β-Si$_{3}$N$_{4}$(0001) at a coverage of 6.0 F nm⁻² plus 6.0 NH nm⁻², ligand transfer F* + SiCl(CH3)3 → Cl* + SiF(CH3)3, which hands Cl to a top Si atom (originally bonded to 3 N and 1 F), 1.50 nm² cell; r²SCAN+rVV10; Cl-Si distance at the transition state (a bond that the reaction forms) 2.34 Å; Si-F distance at the transition state (a bond that the reaction forms) 1.77 Å; Si-Cl distance at the transition state (a bond that the reaction breaks) 2.72 Å; F-Si distance at the transition state (a bond that the reaction breaks) 2.01 Å; lower bound on the transition state's imaginary frequency 98 cm-1